Simulation summary

- (100) Ga1 Hf1 V1 surface (P4/nmm, no. 129), 5.5 Å thin film: HISS (remark: doubtful: it includes the strain energy of another functional's geometry) surface energy 2.52 J/m2
- (010) Cu1 Mn1 Sr1 Te3 surface (P2<sub>1</sub>/m, no. 11), 4.1 Å thin film: HSE06 hybrid DFT calculated band gap 0.50 eV